At the r²SCAN+rVV10 level, RuO4 on hydroxylated monoclinic HfO2(-111) with 2.3 terminal and 2.3 bridging OH per nm² (molecularly adsorbed at 0.76 per nm²) (remark: not checked against measurements) shows an adsorption energy, negative when adsorption is favourable of -1.52 eV.